First-principles data

HSE06 run on As dangling bond, one As, one Ga and one In backbond, near the Al2O3/In0.5Ga0.5As(001) interface with As-terminated In0.5Ga0.5As, 1.3 Å deep in In0.5Ga0.5As, measured from interface 2, its As-terminated (001) bottom face adjoining Al2O3 (remark: one site in one model; one charge is only metastable; the defect moves or rebonds away from this site; this method failed its lab check on Si and SiC) finished: thermodynamic charge-state transition energy (+1/-1) from the valence band top of In0.5Ga0.5As = -0.08 eV